Calculated properties

Within rVV10, Sb3PS2Se4 [Cm] is found to have a mass density of 4.766 g cm⁻³, an average nearest-neighbor distance ⟨dNN⟩ of 2.572 Å, an a of 14.30 Å, a b lattice parameter of 3.934 Å, a lattice parameter c of 9.741 Å and a ∠(a, c) of the conventional cell of 99.12 °. Within r²SCAN, LaScN2 [Cmmm] is found to have a mass density of 5.813 g cm⁻³, an average nearest-neighbor distance ⟨dNN⟩ of 2.303 Å, an a of 4.956 Å, a b lattice parameter of 14.72 Å, a lattice parameter c of 4.978 Å and an avg. NN distance at the La site (6 neighbors) of 2.538 Å. Within r²SCAN, ordered In0.875Al0.125P [R3m] is found to have a mass density of 4.465 g cm⁻³, an average nearest-neighbor distance ⟨dNN⟩ of 2.518 Å, an a of 4.138 Å, a lattice parameter c of 81.16 Å and an avg. NN distance at the P site (4 neighbors) of 2.535 Å. ScAu5 [P4/mmm] was studied in r²SCAN, where its mass density equals 15.71 g cm⁻³, its average nearest-neighbor distance ⟨dNN⟩ equals 2.841 Å, its a equals 3.567 Å, its lattice parameter c equals 8.553 Å and its avg. NN distance at the Sc site (10 neighbors) equals 2.887 Å. Al4W3Nb [Pm] was studied in r²SCAN, where its mass density equals 9.996 g cm⁻³, its average nearest-neighbor distance ⟨dNN⟩ equals 2.698 Å, its a equals 4.997 Å, its b lattice parameter equals 4.514 Å, its lattice parameter c equals 5.567 Å and its ∠(a, c) of the conventional cell equals 95.62 °. Cu4HfLi [F-43m] was studied in r²SCAN, where its mass density equals 8.965 g cm⁻³, its average nearest-neighbor distance ⟨dNN⟩ equals 2.563 Å, its a equals 6.880 Å and its avg. NN distance at the Hf site (16 neighbors) equals 2.885 Å. Al6Ga2Ru [P-62m] was studied in r²SCAN, where its mass density equals 4.701 g cm⁻³, its average nearest-neighbor distance ⟨dNN⟩ equals 2.578 Å, its a equals 7.114 Å, its lattice parameter c equals 3.243 Å and its avg. NN distance at the Ru site (9 neighbors) equals 2.561 Å. Within r²SCAN, Y2CuZnSb2O2 [P-4m2] is found to have a mass density of 6.349 g cm⁻³, an average nearest-neighbor distance ⟨dNN⟩ of 2.455 Å, an a of 3.956 Å, a lattice parameter c of 9.732 Å and an avg. NN distance at the Sb site (4 neighbors) of 2.660 Å. Within r²SCAN, AuPtY2 [Fm-3m] is found to have a mass density of 10.73 g cm⁻³, an average nearest-neighbor distance ⟨dNN⟩ of 3.059 Å, an a of 7.065 Å and an avg. NN distance at the Au site (8 neighbors) of 3.059 Å. CuCs4KO2Se [P4/mmm] was studied in HSE, where its mass density equals 3.944 g cm⁻³, its average nearest-neighbor distance ⟨dNN⟩ equals 2.641 Å, its a equals 5.960 Å, its lattice parameter c equals 8.834 Å and its avg. NN distance at the Cs site (2 neighbors) equals 2.999 Å. ZnBeI3Br [P1] was studied in HSE06+D3, where its mass density equals 3.961 g cm⁻³, its average nearest-neighbor distance ⟨dNN⟩ equals 2.355 Å, its a equals 6.134 Å, its b lattice parameter equals 6.302 Å, its lattice parameter c equals 7.235 Å and its average bond length from I to its 2 closest atoms equals 2.521 Å. LiBiW2O8 [I-4] was studied in r²SCAN, where its mass density equals 7.684 g cm⁻³, its average nearest-neighbor distance ⟨dNN⟩ equals 1.896 Å, its a equals 5.231 Å, its lattice parameter c equals 11.24 Å and its avg. NN distance at the Li site (8 neighbors) equals 2.440 Å. PtTiBa2O6 [Fm-3m] was studied in r²SCAN, where its mass density equals 7.908 g cm⁻³, its average nearest-neighbor distance ⟨dNN⟩ equals 2.153 Å, its a equals 8.018 Å and its avg. NN distance at the Ti site (6 neighbors) equals 1.976 Å. Within r²SCAN, VInO2 [R-3m] (remark: doubtful: the cells may be in different spin or electronic states, so their differences needn't come from the stated change) is found to have a mass density of 6.330 g cm⁻³, an a of 2.990 Å and a lattice parameter c of 20.10 Å. Within r²SCAN, LuTiSn [P4/nmm] is found to have a mass density of 8.244 g cm⁻³, an average nearest-neighbor distance ⟨dNN⟩ of 2.951 Å, an a of 4.214 Å, a lattice parameter c of 7.749 Å and an avg. NN distance at the Sn site (9 neighbors) of 2.993 Å. Within r²SCAN, Sn2CdMgSbAs3 [Cm] is found to have a mass density of 5.070 g cm⁻³, an average nearest-neighbor distance ⟨dNN⟩ of 2.635 Å, an a of 8.626 Å, a b lattice parameter of 8.727 Å, a lattice parameter c of 7.607 Å and a ∠(a, c) of the conventional cell of 124.5 °. Within r²SCAN, Zn2LiRu [P4/mmm] is found to have a mass density of 7.535 g cm⁻³, an average nearest-neighbor distance ⟨dNN⟩ of 2.578 Å, an a of 4.116 Å, a lattice parameter c of 3.105 Å and an avg. NN distance at the Li site (12 neighbors) of 2.689 Å. Within GGA-PBEsol, Na2Sc2SeTe3 [C2] is found to have a mass density of 3.763 g cm⁻³, an average nearest-neighbor distance ⟨dNN⟩ of 2.715 Å, an a of 11.89 Å, a b lattice parameter of 7.409 Å, a lattice parameter c of 7.352 Å and a ∠(a, c) of the conventional cell of 125.5 °. Within r²SCAN, HfNbB2 [Amm2] is found to have a mass density of 10.03 g cm⁻³, an average nearest-neighbor distance ⟨dNN⟩ of 2.160 Å, an a of 3.172 Å, a b lattice parameter of 3.388 Å, a lattice parameter c of 9.027 Å and an avg. NN distance at the Hf site (7 neighbors) of 2.514 Å. Ca6CuAu2Bi3 [Immm] was studied in r²SCAN, where its mass density equals 6.796 g cm⁻³, its average nearest-neighbor distance ⟨dNN⟩ equals 3.247 Å, its a equals 5.339 Å, its b lattice parameter equals 7.560 Å, its lattice parameter c equals 16.04 Å and its average bond length from Au to its 8 closest atoms equals 3.268 Å. Within r²SCAN, AuNaSe [F-43m] is found to have a mass density of 7.465 g cm⁻³, an average nearest-neighbor distance ⟨dNN⟩ of 2.785 Å, an a of 6.431 Å and an avg. NN distance at the Au site (4 neighbors) of 2.785 Å. SnCuIrHf [I-4m2] was studied in r²SCAN, where its mass density equals 13.77 g cm⁻³, its average nearest-neighbor distance ⟨dNN⟩ equals 2.789 Å, its a equals 4.476 Å, its lattice parameter c equals 6.656 Å and its avg. NN distance at the Cu site (12 neighbors) equals 2.914 Å. Sc4TiC4 [I4/m] was studied in r²SCAN, where its mass density equals 3.698 g cm⁻³, its average nearest-neighbor distance ⟨dNN⟩ equals 2.173 Å, its a equals 7.294 Å, its lattice parameter c equals 4.654 Å and its avg. NN distance at the C site (6 neighbors) equals 2.302 Å. ZnCdMg2Se4 [Cm] was studied in r²SCAN, where its mass density equals 4.328 g cm⁻³, its average nearest-neighbor distance ⟨dNN⟩ equals 2.524 Å, its a equals 15.47 Å, its b lattice parameter equals 4.186 Å, its lattice parameter c equals 7.256 Å and its ∠(a, c) of the conventional cell equals 117.7 °.